Simulation summary

1. amorphous InGaZnO4 of low density (4.75 g/cm³), H atom (neighbours In at 1.79 Å (which has 4 O), In at 2.16 Å (5 O); nearest O at 2.80 and 2.82 Å) at an O vacancy holding one H (charge 0; as H on metal; the missing O was bonded to 2 In, 1 Ga and 1 Zn; nearest metals In at 1.9 Å, In at 2.5 Å, Zn at 2.6 Å, Ga at 2.9 Å and Zn at 3.4 Å): DFT (r2SCAN) (remark: not checked against measurements; a learned potential made the glass; it may ionize in a larger cell; this form is never the stable one in HSE06) A_iso(¹H) 14.1 MHz, ¹H hyperfine coupling tensor principal component (smallest in magnitude) 13.3 MHz, ¹H hyperfine interaction along the principal axis of second-strongest coupling 13.6 MHz, principal value of A(¹H) with the largest magnitude 15.3 MHz